[ωB97M-V//ωB97X-D3(BJ)] the gas-phase dissociation V(SiH3)Cl3⁺ (rearranged) → V(SiH3)Cl2⁺ (rearranged) + Cl (remark: not checked against measurements; unsure, as CCSD(T) disagrees): dissociation energy D_0 = 3.12 eV
[ωB97M-V//ωB97X-D3(BJ)] gas-phase dissociation Rh(CNMe)⁻ → Rh⁻ + CNMe, CNMe: methyl isocyanide (remark: not checked against measurements; unsure, as CCSD(T) disagrees; an atom's spin-orbit lowering may be too small): dissociation energy D_0 = 1.50 eV
[ωB97M-V//ωB97X-D3(BJ)] the gas-phase dissociation RhO(OH)⁺ → Rh(OH) + O⁺ (remark: not checked against measurements): dissociation energy D_0 = 8.23 eV
[ωB97M-V//ωB97X-D3(BJ)] gas-phase dissociation CH2=CMeCOOMe⁺ → CH3C(CH2)CO⁺ + OCH3, parent molecule: methyl methacrylate (remark: not checked against measurements): dissociation energy D_0 = 1.42 eV
[ωB97M-V//ωB97X-D3(BJ)] gas-phase dissociation SnH3Et⁺ (in loosely held pieces) → SnH2Et⁺ + H (remark: not checked against measurements): dissociation energy D_0 = 1.64 eV
[ωB97M-V//ωB97X-D3(BJ)] gas-phase elimination of atomic fluorine from ZrHF⁺ yielding ZrH⁺ (remark: not checked against measurements): dissociation energy D_0 = 6.28 eV
[ωB97M-V//ωB97X-D3(BJ)] gas-phase dissociation CF3COMe⁺ → CF3C(O)CH2⁺ (rearranged) + H, parent molecule: 1,1,1-trifluoroacetone (remark: not checked against measurements): dissociation energy D_0 = 3.22 eV
[ωB97M-V//ωB97X-D3(BJ)] gas-phase dissociation CH2=CMeCOOMe⁺ → CH3C(CH2)CO2⁺ (as loosely held pieces) + CH3, parent molecule: methyl methacrylate (remark: not checked against measurements): dissociation energy D_0 = 3.37 eV
[ωB97M-V//ωB97X-D3(BJ)] gas-phase dissociation SnH3Et⁺ (in loosely held pieces) → SnH3⁺ + C2H5 (remark: not checked against measurements): dissociation energy D_0 = 1.74 eV
[ωB97M-V//ωB97X-D3(BJ)] unimolecular decomposition of isolated Ru(N2)⁺ to N2 and Ru⁺ (remark: not checked against measurements; an atom's spin-orbit lowering may be too small): dissociation energy D_0 = 0.66 eV
[ωB97M-V//ωB97X-D3(BJ)] gas-phase elimination of atomic fluorine from ZrH2F⁺ yielding ZrH2⁺ (remark: not checked against measurements): dissociation energy D_0 = 6.29 eV
[ωB97M-V//ωB97X-D3(BJ)] gas-phase dissociation BH2Ph⁺ → BH2 + Ph⁺ (remark: not checked against measurements): dissociation energy D_0 = 4.16 eV
[ωB97M-V//ωB97X-D3(BJ)] gas-phase dissociation CH2FCH=CH2⁻ (in loosely held pieces) → allyl⁻ + F, parent molecule: 3-fluoropropene, allyl: allyl radical (remark: not checked against measurements; the ion is at best metastable): dissociation energy D_0 = 3.44 eV
[ωB97M-V//ωB97X-D3(BJ)] anion dissociation (ZrHCl⁻ → ZrH + Cl⁻, gas phase) (remark: not checked against measurements; a ground state's spin is unsure): dissociation energy D_0 = 2.80 eV
[ωB97M-V//ωB97X-D3(BJ)] gas-phase dissociation disilazane⁺ → SiH3NH⁺ (rearranged) + SiH3 (remark: not checked against measurements): dissociation energy D_0 = 1.18 eV
[ωB97M-V//ωB97X-D3(BJ)] gas-phase dissociation CMe⁺ → C + CH3⁺ (remark: not checked against measurements): dissociation energy D_0 = 5.19 eV
[ωB97M-V//ωB97X-D3(BJ)] gas-phase dissociation GeMeI2⁺ → GeMeI + I⁺ (remark: not checked against measurements): dissociation energy D_0 = 4.44 eV
[ωB97M-V//ωB97X-D3(BJ)] the gas-phase dissociation MoH2Cl4⁺ (in loosely held pieces) → MoHCl4⁺ (rearranged) + H (remark: not checked against measurements): dissociation energy D_0 = 2.27 eV
[ωB97M-V//ωB97X-D3(BJ)] dissociation of gaseous TaCl4(NH2)⁻ into TaCl4 and NH2⁻ (remark: not checked against measurements): dissociation energy D_0 = 5.22 eV
[ωB97M-V//ωB97X-D3(BJ)] the gas-phase dissociation Si(SiH3)Cl2⁻ → SiCl2⁻ + SiH3 (remark: not checked against measurements): dissociation energy D_0 = 2.88 eV
[ωB97M-V//ωB97X-D3(BJ)] gas-phase elimination of atomic oxygen from VO(OH)3⁺ yielding V(OH)3⁺ (remark: not checked against measurements; unsure, as CCSD(T) disagrees): dissociation energy D_0 = 2.36 eV
[ωB97M-V//ωB97X-D3(BJ)] anion dissociation (IrH2Cl⁻ → IrH2 + Cl⁻, gas phase) (remark: not checked against measurements): dissociation energy D_0 = 2.39 eV
[ωB97M-V//ωB97X-D3(BJ)] dissociation of CoF(CO)⁺ into CoF and CO⁺ in the gas phase (remark: not checked against measurements; a ground state's spin is unsure; spin-contaminated): dissociation energy D_0 = 7.19 eV
[ωB97M-V//ωB97X-D3(BJ)] gas-phase dissociation HfMeCl2⁻ → HfCl2 + CH3⁻ (remark: not checked against measurements): dissociation energy D_0 = 4.01 eV
[ωB97M-V//ωB97X-D3(BJ)] reaction SiF(OH)3⁺(g) → SiF(OH)2⁺(g) + OH(g) (remark: not checked against measurements): dissociation energy D_0 = 1.84 eV
[ωB97M-V//ωB97X-D3(BJ)] gas-phase dissociation GaMe(NHtBu)⁺ → Ga(NHtBu) + CH3⁺ (remark: not checked against measurements): dissociation energy D_0 = 5.00 eV
[ωB97M-V//ωB97X-D3(BJ)] gas-phase elimination of atomic chlorine from SiFCl2Br⁺ yielding SiFClBr⁺ (remark: not checked against measurements): dissociation energy D_0 = 1.73 eV
[ωB97M-V//ωB97X-D3(BJ)] gas-phase dissociation Al(nPr)Cl2⁺ → AlCl2 + nPr⁺ (rearranged) (remark: not checked against measurements): dissociation energy D_0 = 1.20 eV
[ωB97M-V//ωB97X-D3(BJ)] gas-phase dissociation SiH2(thf)⁻ (in loosely held pieces) → SiH(thf)⁻ (as loosely held pieces) + H, thf: tetrahydrofuran (remark: not checked against measurements): dissociation energy D_0 = 3.15 eV
[ωB97M-V//ωB97X-D3(BJ)] the gas-phase dissociation VOF⁻ → VF + O⁻ (remark: not checked against measurements; unsure, as CCSD(T) disagrees): dissociation energy D_0 = 6.33 eV
[ωB97M-V//ωB97X-D3(BJ)] the gas-phase dissociation SiEt⁻ → Si⁻ + C2H5 (remark: not checked against measurements): dissociation energy D_0 = 2.32 eV
[ωB97M-V//ωB97X-D3(BJ)] gas-phase dissociation Nb(NtBu)(OH)3⁺ → Nb(NtBu)(OH)2⁺ + OH (remark: not checked against measurements): dissociation energy D_0 = 3.50 eV